Simulation summary

| crystal | space group | theory | result |
|---|---|---|---|
| Sr2Rh3PtGe4 | P-4m2 | r2SCAN meta-GGA | states at the Fermi level per eV per atom of its element (Sr 4d) 0.50; states at the Fermi level per eV per atom of its element (Rh 4d) 0.83; states at the Fermi level per eV per atom of its element (Pt 5d) 0.52; states at the Fermi level per eV per atom of its element (Ge 4s) 0.053; states at the Fermi level per eV per atom of its element (Ge 4p) 0.56 |
| ZrIn | P4/mmm | r2SCAN meta-GGA | states at the Fermi level per eV per atom of its element (Zr 4d) 0.90; states at the Fermi level per eV per atom of its element (In 5s) 0.024; states at the Fermi level per eV per atom of its element (In 5p) 0.18 |
| InGaSn2 | P4/mmm | r2SCAN meta-GGA | states at the Fermi level per eV per atom of its element (In 5s) 0.15; states at the Fermi level per eV per atom of its element (In 5p) 0.23; states at the Fermi level per eV per atom of its element (Ga 4s) 0.14; states at the Fermi level per eV per atom of its element (Ga 4p) 0.26; states at the Fermi level per eV per atom of its element (Sn 5s) 0.085; states at the Fermi level per eV per atom of its element (Sn 5p) 0.44 |
| MgIn5Sn4 | P4/mmm | r2SCAN meta-GGA | states at the Fermi level per eV per atom of its element (In 5s) 0.14; states at the Fermi level per eV per atom of its element (In 5p) 0.32; states at the Fermi level per eV per atom of its element (Sn 5s) 0.075; states at the Fermi level per eV per atom of its element (Sn 5p) 0.48 |
| Ba3Mg2Al7 | R-3m | r2SCAN meta-GGA | states at the Fermi level per eV per atom of its element (Ba 5d) 0.51; states at the Fermi level per eV per atom of its element (Al 3p) 0.39 |
| titanium (Ti) | R-3m | r2SCAN meta-GGA | states at the Fermi level per eV per atom of its element (Ti 3d) 0.93 |
| CeTcIrSi2 | I-4m2 | r2SCAN meta-GGA | states at the Fermi level per eV per atom of its element (Ce 5d) 0.56; states at the Fermi level per eV per atom of its element (Ce 4f) 1.29; states at the Fermi level per eV per atom of its element (Tc 4d) 0.88; states at the Fermi level per eV per atom of its element (Ir 5d) 0.23; states at the Fermi level per eV per atom of its element (Si 3p) 0.18 |
| Rb4NaCd3F12 | Im-3m | r2SCAN meta-GGA | states at the Fermi level per eV per atom of its element (Cd 4d) 0.46; states at the Fermi level per eV per atom of its element (F 2p) 0.40 |
| La3NiC4 | C2/m | r2SCAN meta-GGA | states at the Fermi level per eV per atom of its element (La 5d) 0.76; states at the Fermi level per eV per atom of its element (La 4f) 0.16; states at the Fermi level per eV per atom of its element (Ni 3d) 0.37; states at the Fermi level per eV per atom of its element (C 2p) 0.21 |
| Zr6AlSn | P4/mmm | r2SCAN meta-GGA | states at the Fermi level per eV per atom of its element (Zr 4d) 0.85; states at the Fermi level per eV per atom of its element (Al 3p) 0.31; states at the Fermi level per eV per atom of its element (Sn 5s) 0.010; states at the Fermi level per eV per atom of its element (Sn 5p) 0.37 |
| NiIrP | F-43m | r2SCAN meta-GGA | states at the Fermi level per eV per atom of its element (Ni 3d) 0.62; states at the Fermi level per eV per atom of its element (Ir 5d) 0.48; states at the Fermi level per eV per atom of its element (P 3p) 0.23 |
| osmium disilicide (OsSi2) | C2/m | r2SCAN meta-GGA | states at the Fermi level per eV per atom of its element (Os 5d) 0.12; states at the Fermi level per eV per atom of its element (Si 3p) 0.056 |
| Zr5NiSn3 | P63/mcm | r2SCAN meta-GGA | states at the Fermi level per eV per atom of its element (Zr 4d) 1.24; states at the Fermi level per eV per atom of its element (Ni 3d) 0.77; states at the Fermi level per eV per atom of its element (Sn 5s) 0.015; states at the Fermi level per eV per atom of its element (Sn 5p) 0.16 |
| PdPtCuAu | P4mm | r2SCAN meta-GGA | states at the Fermi level per eV per atom of its element (Pd 4d) 0.84; states at the Fermi level per eV per atom of its element (Pt 5d) 0.84; states at the Fermi level per eV per atom of its element (Cu 3d) 0.21; states at the Fermi level per eV per atom of its element (Au 5d) 0.083 |
| CoNiZnAl | F-43m | r2SCAN meta-GGA | states at the Fermi level per eV per atom of its element (Co 3d) 0.36; states at the Fermi level per eV per atom of its element (Ni 3d) 0.26; states at the Fermi level per eV per atom of its element (Zn 3d) 0.014; states at the Fermi level per eV per atom of its element (Al 3p) 0.21 |
| YRuSb2 | P4/nmm | r2SCAN meta-GGA | states at the Fermi level per eV per atom of its element (Y 4d) 0.36; states at the Fermi level per eV per atom of its element (Ru 4d) 0.37; states at the Fermi level per eV per atom of its element (Sb 5s) 0.020; states at the Fermi level per eV per atom of its element (Sb 5p) 0.21 |
| LaAuH | P4/nmm | r2SCAN meta-GGA | states at the Fermi level per eV per atom of its element (La 5d) 0.91; states at the Fermi level per eV per atom of its element (La 4f) 0.10; states at the Fermi level per eV per atom of its element (Au 5d) 0.052; states at the Fermi level per eV per atom of its element (H 1s) 0.036 |
| K2Ag2Au | Immm | r2SCAN meta-GGA | states at the Fermi level per eV per atom of its element (Ag 4d) 0.017; states at the Fermi level per eV per atom of its element (Au 5d) 0.034 |
| Ni21Sb2P6 | Fm-3m | r2SCAN meta-GGA | states at the Fermi level per eV per atom of its element (Ni 3d) 0.53; states at the Fermi level per eV per atom of its element (Sb 5s) 0.043; states at the Fermi level per eV per atom of its element (Sb 5p) 0.61; states at the Fermi level per eV per atom of its element (P 3p) 0.24 |
| PdRhIrS4 | Imma | r2SCAN meta-GGA | states at the Fermi level per eV per atom of its element (Pd 4d) 0.97; states at the Fermi level per eV per atom of its element (Rh 4d) 0.46; states at the Fermi level per eV per atom of its element (Ir 5d) 0.62; states at the Fermi level per eV per atom of its element (S 3p) 0.46 |
| NbCo3 | R-3m | r2SCAN meta-GGA | states at the Fermi level per eV per atom of its element (Nb 4d) 0.16; states at the Fermi level per eV per atom of its element (Co 3d) 0.78 |
| Ti4Ta2Nb | P-1 | r2SCAN meta-GGA | states at the Fermi level per eV per atom of its element (Ti 3d) 1.34; states at the Fermi level per eV per atom of its element (Ta 5d) 0.99; states at the Fermi level per eV per atom of its element (Nb 4d) 1.02 |
| Ni8ZnGe2 | Immm | r2SCAN meta-GGA | states at the Fermi level per eV per atom of its element (Ni 3d) 0.71; states at the Fermi level per eV per atom of its element (Zn 3d) 0.013; states at the Fermi level per eV per atom of its element (Ge 4s) 0.046; states at the Fermi level per eV per atom of its element (Ge 4p) 0.22 |
| NbCoGe | Pnma | r2SCAN meta-GGA | states at the Fermi level per eV per atom of its element (Nb 4d) 0.39; states at the Fermi level per eV per atom of its element (Co 3d) 0.50; states at the Fermi level per eV per atom of its element (Ge 4s) 0.003; states at the Fermi level per eV per atom of its element (Ge 4p) 0.040 |
| NbPd9Ga2 | P4/mmm | r2SCAN meta-GGA | states at the Fermi level per eV per atom of its element (Nb 4d) 0.49; states at the Fermi level per eV per atom of its element (Pd 4d) 0.34; states at the Fermi level per eV per atom of its element (Ga 4s) 0.059; states at the Fermi level per eV per atom of its element (Ga 4p) 0.11 |
| BaZnSn2 | Cmcm | r2SCAN meta-GGA | states at the Fermi level per eV per atom of its element (Ba 5d) 0.23; states at the Fermi level per eV per atom of its element (Zn 3d) 0.008; states at the Fermi level per eV per atom of its element (Sn 5s) 0.039; states at the Fermi level per eV per atom of its element (Sn 5p) 0.29 |
| YPt2AlSi | P4/nmm | r2SCAN meta-GGA | states at the Fermi level per eV per atom of its element (Y 4d) 0.74; states at the Fermi level per eV per atom of its element (Pt 5d) 0.37; states at the Fermi level per eV per atom of its element (Al 3p) 0.42; states at the Fermi level per eV per atom of its element (Si 3p) 0.40 |
| Y2Rh4In3 | Cmce | r2SCAN meta-GGA | states at the Fermi level per eV per atom of its element (Y 4d) 0.35; states at the Fermi level per eV per atom of its element (Rh 4d) 0.45; states at the Fermi level per eV per atom of its element (In 5s) 0.062; states at the Fermi level per eV per atom of its element (In 5p) 0.36 |
| Zr5Bi | Cmmm | r2SCAN meta-GGA | states at the Fermi level per eV per atom of its element (Zr 4d) 1.03; states at the Fermi level per eV per atom of its element (Bi 6s) 0.025; states at the Fermi level per eV per atom of its element (Bi 6p) 0.14 |
| Ba3Ru2O9 | R-3c | r2SCAN meta-GGA | states at the Fermi level per eV per atom of its element (Ba 5d) 0.073; states at the Fermi level per eV per atom of its element (Ru 4d) 1.32; states at the Fermi level per eV per atom of its element (O 2p) 0.40 |
| La2Ni4SbP3 | P-4m2 | r2SCAN meta-GGA | states at the Fermi level per eV per atom of its element (La 5d) 0.33; states at the Fermi level per eV per atom of its element (La 4f) 0.066; states at the Fermi level per eV per atom of its element (Ni 3d) 0.54; states at the Fermi level per eV per atom of its element (Sb 5s) 0.026; states at the Fermi level per eV per atom of its element (Sb 5p) 0.19; states at the Fermi level per eV per atom of its element (P 3p) 0.28 |
| Ba2Au3P | Pmm2 | r2SCAN meta-GGA | states at the Fermi level per eV per atom of its element (Ba 5d) 0.45; states at the Fermi level per eV per atom of its element (Au 5d) 0.049; states at the Fermi level per eV per atom of its element (P 3p) 0.28 |